PBE run on NbO (Pm3̄m) finished: electronic density of states near the Fermi level (within about 0.4 eV) = 0.399 states/eV per atom
LDA run on InGa₂As₂Bi (P3m1), Sn_Bi center, 1 in 4 (remark: doubtful) finished: electronic density of states near the Fermi level (within about 0.4 eV) = 0.177 states/eV per atom
PBE run on Cu₁₂AlZnBi₂ (P6̄m2), Pb_Bi center, 25% Pb finished: electronic density of states near the Fermi level (within about 0.4 eV) = 0.298 states/eV per atom
LDA run on Sc3Al (P63/mmc) finished: electronic density of states near the Fermi level (within about 0.4 eV) = 1.360 states/eV per atom
r²SCAN run on TiWAl6 (P4/mmm), neutral C interstitial, 32-atom cell finished: electronic density of states near the Fermi level (within about 0.4 eV) = 0.285 states/eV per atom
PBEsol run on TaNbW₂ (P2/m), Zr_Nb center, 25% Zr finished: electronic density of states near the Fermi level (within about 0.4 eV) = 0.799 states/eV per atom
rev-vdW-DF2 run on TaMoSe₃Te (P3m1), P_Se center (site 1 of 3), 1 in 12 finished: electronic density of states near the Fermi level (within about 0.4 eV) = 0.428 states/eV per atom
PBEsol run on Mo₆GaAl (Pm3̄) finished: electronic density of states near the Fermi level (within about 0.4 eV) = 0.436 states/eV per atom
r²SCAN run on Mn2CoNiP2 (P21/m), Fe substituting for Mn (site 1 of 2), 25% Fe finished: electronic density of states near the Fermi level (within about 0.4 eV) = 0.497 states/eV per atom, spin polarization P close to the Fermi level = -32.49 %, total magnetic moment per cell = 10.26 μB, largest local magnetic moment (spin contribution) = 2.868 μB
PW91 run on Ni₂GaAl (P4/mmm), Si_Ga center, 25% Si finished: electronic density of states near the Fermi level (within about 0.4 eV) = 0.405 states/eV per atom
PBE run on HfZrTaNb₂N₅ (Imm2) finished: electronic density of states near the Fermi level (within about 0.4 eV) = 0.386 states/eV per atom
PBE+D3(BJ) run on Se (Pbam) finished: electronic density of states near the Fermi level (within about 0.4 eV) = 0.471 states/eV per atom